First-principles data

We ran r2SCAN on MnTi$_{2}$Ca$_{2}$O$_{8}$ (space group #12) (+1% biaxial strain in the (001) plane) and found that its total magnetic moment per atom is 0.2 μB/atom.

We ran PBE on NiPt$_{7}$Ge$_{4}$Si$_{4}$ (space group #6) and found that its computed energy gap is 0.0 eV.

We ran r2SCAN+D3(BJ) on Sn$_{2}$Se$_{3}$Te (space group #164) (on the lattice of Pt2Se3Te) and found that its ⟨d$_{NN}$⟩ is 2.698 Å and its average Sn-site bond length (6 nearest neighbors) is 2.700 Å.

We ran r2SCAN on PdPt$_{3}$Ge$_{2}$Si$_{2}$ (space group #6) (at 8 GPa) and found that its cell parameter a is 5.600 Å, its unit-cell edge length b is 3.570 Å, its c-axis length is 6.026 Å, its crystallographic density D$_{x}$ is 12.31 g/cm3, its ⟨d$_{NN}$⟩ is 2.429 Å and its min. Si–1NN distance is 2.389 Å.

We ran PBEsol on germanium(IV) nitride (Ge$_{3}$N$_{4}$) (space group #220) and found that its computed direct band gap is 1.917 eV.

When In$_{2}$SeS (space group #186) is calculated with GW (G₀W₀@PBE), the computed energy gap is 1.2 eV.

We ran LAK on SnPdSb$_{2}$ (space group #160) (+0.75% shear strain between [11-20] and [1-100]) and found that its density of electronic states g(E) within roughly 0.2 eV on either side of the Fermi level is 0.367 states/eV per atom and its average Fermi velocity is 7.511 10⁵ m/s.

When MnPtCoPd (space group P4mm) (on the lattice of MnFeCoPd) is calculated with PBEsol, the density of electronic states g(E) within roughly 0.2 eV on either side of the Fermi level is 1.342 states/eV per atom, the average Fermi velocity is 2.221 10⁵ m/s, the DOS spin polarization near E$_{F}$ is -42.30 %, the max. atomic spin moment m$_{s}$ is 3.367 Bohr magnetons, the Drude ħω_p (rms average over x, y and z) is 5.640 eV and the Drude plasma frequency for light polarized in the basal plane is 5.784 eV.

When AuPd$_{6}$Mg (space group #123) (+4.5% biaxial strain in the (110) plane) is calculated with PBEsol, the V/N is 16 Å^3/atom.

When Nb$_{4}$Ta$_{2}$AsP$_{5}$ (space group #8) is calculated with PET-MAD-S 1.6 (machine-learned potential), the bulk modulus is 168 GPa.

When Hf3Sn3N8 (space group R-3m) (-2% biaxial strain in the (11-20) plane) is calculated with PBEsol, the ε$_{⊥}$ (normal to the (11-20) plane) is 1.454 %.

We ran r2SCAN on NaYZr2O6 (space group Cm) (on the lattice of NaLaZr2O6) and found that its computed direct band gap is 4.464 eV.

We ran PBE on Si$_{3}$Ge$_{5}$ (space group #6) (+2% biaxial strain in the (010) plane) and found that its strain energy is 8.968 meV per atom and its mean in-plane normal stress in the tension-positive convention is 3.041 GPa.

When HfZrO4 (space group Pc) is calculated with CHGNet 0.3.0 (machine-learned potential), the V/N is 12 Å^3/atom.

When Mg4SSeTe2 (space group P3m1) is calculated with PBE (remark: without LO-TO splitting), the highest-frequency Γ mode without LO–TO splitting is 349 1/cm.

When SnHfO$_{4}$ (space group #65) (+1.2% uniaxial strain along [001]) is calculated with HSE06@PBE, the computed direct band gap is 4.117 eV.